Calculated properties

At the rev-vdW-DF2 level, the reaction Ru(tmm)(CO)3* → Ru(tmm)(CO)2* + CO* on Ru(10-15) precovered with 8.9 NH per nm² (1.69 nm² cell, tmm: trimethylenemethane) shows a stretched Ru-O bond length in the TS geometry (bond breaking) of 2.65 Å, an absolute value of the transition-state imaginary frequency, frozen slab of 116 cm-1, a net Bader charge of the adsorbate at the transition state of -1.17 e and a ZPVE correction to the forward barrier height of -0.02 eV.